DFT results

formula, method, remark, thermochemical threshold energy at 0 K [eV]
the gas-phase dissociative ionization e⁻ + RuOBr2 → RuOBr + Br⁺ + 2 e⁻, CCSD(T)//ωB97X-D3(BJ), not checked against measurements; some of this molecule's thresholds have a large triples correction; a ground state's spin is unsure; spin-contaminated, 14.78
ionizing collision of an electron with a free CFClBrI molecule producing CFBrI + Cl⁺ + 2e, B2GP-PLYP-D3(BJ)//ωB97X-D3(BJ), this method's mean absolute error is over its lab check's limit, 15.95
gas-phase dissociative ionization e⁻ + ZrCl2(OtBu) → ZrCl2⁺ + OtBu + 2 e⁻, ωB97M-V//ωB97X-D3(BJ), not checked against measurements, 12.60
the gas-phase dissociative electron attachment e⁻ + P(tBu)Cl2 → P(tBu)Cl⁻ + Cl, r2SCAN-D4//ωB97X-D3(BJ), not checked against measurements, 2.30
reaction CaF₂(g) + e⁻ → CaF(g) + F⁻(g), r2SCAN-D4//ωB97X-D3(BJ), not checked against measurements, 2.72
the gas-phase dissociative electron attachment e⁻ + GeBr → Ge⁻ + Br, ωB97M-V//ωB97X-D3(BJ), not checked against measurements, 2.27
ionizing collision of an electron with a free BH(OH)₂ molecule producing B(OH)₂ + H⁺ + 2e, CCSD(T)//ωB97X-D3(BJ), not checked against measurements, 18.13
gas-phase dissociative ionization e⁻ + ZnCl2(NMe3) → ZnCl2⁺ + NMe3 + 2 e⁻, r2SCAN-D4//ωB97X-D3(BJ), not checked against measurements, 12.34